First-principles data

1T-titanium diselenide, nanosheet, 1 layer by PBE+D3(BJ) → mean nearest-neighbor separation 2.549 Å, vertical height h between the lowest and highest atoms 3.139 Å, a-axis length 3.479 Å
rutile titanium dioxide, (100)-oriented surface, 11.6 Å film by PBE → mean nearest-neighbor separation 1.888 Å, geometric slab thickness excluding atomic radii 11.22 Å, separation of the closest pair of atoms 1.849 Å
B2 TiOs, (110)-oriented surface, 6.5 Å film by PBEsol → mean nearest-neighbor separation 2.607 Å, geometric slab thickness excluding atomic radii 4.348 Å, separation of the closest pair of atoms 2.561 Å
trigonal Mn₂VSbTe₅ (P3m1), nanosheet, 1 layer by PBE+D3(BJ) → mean nearest-neighbor separation 2.821 Å, vertical height h between the lowest and highest atoms 13.54 Å, a-axis length 4.014 Å
monoclinic Mg₅ZnO₆ (C2/m), (100)-oriented surface, 12.7 Å film by PBEsol → mean nearest-neighbor separation 2.098 Å, geometric slab thickness excluding atomic radii 10.66 Å, separation of the closest pair of atoms 2.081 Å
monoclinic cadmium tetraphosphide (P2₁/c), (010)-oriented surface, 7.7 Å film by PBEsol → mean nearest-neighbor separation 2.295 Å, geometric slab thickness excluding atomic radii 6.841 Å, separation of the closest pair of atoms 2.184 Å
HfTiO4 (Pmn21), (100) surface, 5.8 Å film by PBEsol → mean nearest-neighbor separation 1.838 Å, geometric slab thickness excluding atomic radii 5.167 Å, separation of the closest pair of atoms 1.802 Å
germanium telluride, (112̄0) surface slab, about 10 Å thick, with Pb for the outermost Ge by PBEsol → mean nearest-neighbor separation 2.847 Å, vertical height h between the lowest and highest atoms 8.661 Å, first-neighbor distance from a substitutional site to the film's host atoms 2.948 Å